Computed values

crystal, symmetry, system, method, remark, result, experimental value
Ta4VMoC4, P-1, "Sc substituting for Ta (site 2 of 2), 1 in 12", PBEsol, -, ΔE_sub -0.21 eV, -
Cd5Se4Te, I-4, "(100) surface, 4.9 Å film", GAM, doubtful: it includes the strain energy of another functional's geometry, surface formation energy 0.46 J/m^2, -
Cu4TeSe5, Pmmn, "Sb substituting for Se (next to 4 Cu), 1 in 20", r2SCAN, -, ΔE_sub 0.94 eV, -
Hf2AgCu, P4mm, "(110) surface, 9.4 Å film", HSE06, -, calculated VBM–CBM gap 0.00 eV, -
Mg-Ag-Ga compound Mg3Ag2Ga9, No. 71, -, r²SCAN+SOC, -, DOS near E_F (about ±0.4 eV) 0.258 states/eV per atom, -
lithium ruthenium oxide (LiRuO3), No. 12, -, PBEsol, -, DOS near E_F (about ±0.4 eV) 0.456 states/eV per atom; isotropic shear modulus μ (Hill approximation) 54.73 GPa; Hill-averaged Young's modulus 138.9 GPa; isotropic Poisson ratio (VRH) 0.269, -
barium molybdenum oxide (BaMo2O6), No. 162, -, r2SCAN, -, magnetic moment 0.22 μB/atom, -
monoclinic Ga2S3, Cc, "Pb substituting for Ga (site 2 of 2), 1 in 12", HSE06, -, calculated largest spacing between adjacent energy levels near the Fermi level 1.384 eV; calculated E_LUMO − E_HOMO 0.705 eV; net spin magnetic moment per cell 1 μ_B; largest on-site spin moment 0.252 μ_B, undoped Ga2S3 (Cc): band gap = 3.2 eV